Calculated properties

Calculations on neutral antisite indium on the yttrium sublattice in YIn2AlO6 [R3, #146] (supercell size: 40 atoms, reference: pure elements) with RPBE (remark: doubtful: it includes the strain energy of another functional's geometry) yield an E_form of 4.91 eV.
Calculations on a neutral missing sulfur atom (site 1 of 2) in a sheet of W4S3O5 (supercell size: 36 atoms, reference: pure elements) with DFT (LDA) (remark: doubtful: it includes the strain energy of another functional's geometry) yield an E_form of 3.07 eV.
With PBE+D3(BJ), we obtain for a neutral tin self-interstitial in TaSn3Se8 [P2/m, #10] (supercell size: 24 atoms, reference: pure elements) an E_form of 0.41 eV.
With PET-OMat-S+D3(BJ) (machine-learned potential), we obtain for a neutral Cu interstitial in ScHF2 [P4/mmm] (32-atom cell, from the pure elements) an E_form of 1.57 eV.
With r²SCAN+rVV10, we obtain for a neutral missing lithium atom (site 1 of 6) in Li7Pb2 [Cmmm, #65] (lead-rich, 36 atoms/cell) (remark: doubtful: it includes the strain energy of another functional's geometry) an E_form of 0.28 eV.
Calculations on a neutral carbon interstitial in ordered Mg0.75Cd0.25 [P63/mmc, #194] (cadmium-rich, 24 atoms/cell) with DFT-PBE (remark: doubtful) yield an E_form of 1.09 eV.
Calculations on a neutral missing indium atom in ordered Al0.75In0.25 [I4/mmm, #139] (indium-rich, 36 atoms/cell) with DFT-r2SCAN (remark: doubtful: it includes the strain energy of another functional's geometry) yield an E_form of 0.50 eV.
Calculations on a neutral S vacancy (site 7 of 7) in Nb2W2S7Se [Pm] (24-atom cell, from the pure elements) with PBE+D3(BJ) yield an E_form of 3.51 eV.
Calculations on a neutral gallium self-interstitial in Ga2AlP2As [P3m1, #156] (supercell size: 24 atoms, reference: pure elements) with PBE+D3(BJ) (remark: doubtful: it includes the strain energy of another functional's geometry) yield an E_form of 3.36 eV.
With DFT-PBEsol, we obtain for a neutral helium interstitial in TiOsP [P31m, #157] (supercell size: 27 atoms, reference: pure elements) an E_form of 3.16 eV.
With MACE-MPA-0 (machine-learned potential), we obtain for a neutral hydrogen interstitial in AlVC2 [P63mc, #186] (supercell size: 32 atoms, reference: pure elements) an E_form of 0.20 eV.
With r²SCAN+D3(BJ), we obtain for neutral antisite aluminum on the copper sublattice in CuAl3 [P4/mmm, #123] (copper-rich, 32 atoms/cell) (remark: doubtful: it includes the strain energy of another functional's geometry) an E_form of 0.54 eV.
Calculations on a neutral missing tellurium atom (site 3 of 3) in BiSb3Se3Te3 [Cm, #8] (supercell size: 30 atoms, reference: pure elements) with SevenNet-l3i5+D3(BJ) (machine-learned potential) yield an E_form of 1.23 eV.
With SevenNet-0 (machine-learned potential), we obtain for a neutral H interstitial in MoIr [R-3m] (32-atom cell, Ir-rich) an E_form of 0.61 eV.
Calculations on a neutral missing mercury atom (site 1 of 3) in Cd3Hg3S2Se4 [P3m1, #156] (supercell size: 36 atoms, reference: pure elements) with DFT-r2SCAN yield an E_form of 2.71 eV.
Calculations on a neutral missing indium atom in Al2InN3 [Cmc21, #36] (supercell size: 48 atoms, reference: pure elements) with SevenNet-l3i5 (machine-learned potential) yield an E_form of 5.27 eV.